DFT (r2SCAN) predicts that V_OH defect (one H inside an O vacancy) in amorphous SnO2 (remark: a learned potential made the glass; not checked against measurements) has a site-to-site variation (standard deviation) of the reaction energy per H, vacancy (q = 0) filled from H2 gas to give the filled vacancy (q = +1), Fermi level at CBM of 0.87 eV and a site-to-site variation (standard deviation) of the reaction energy per H, vacancy (q = +2) filled from H2 gas to give the filled vacancy (q = +1), Fermi level at CBM of 0.50 eV. HSE06 (relaxed in HSE06) predicts that an H at an O vacancy site in amorphous In W oxide with In and W in the atomic ratio 14:1 (remark: a learned potential made the glass; not checked against measurements; only 6 of 12 sites gave a value) has a site-to-site variation (standard deviation) of the reaction energy per H, vacancy (q = +2) filled from H2 gas to give the filled vacancy (q = +1), Fermi level at CBM of 0.21 eV.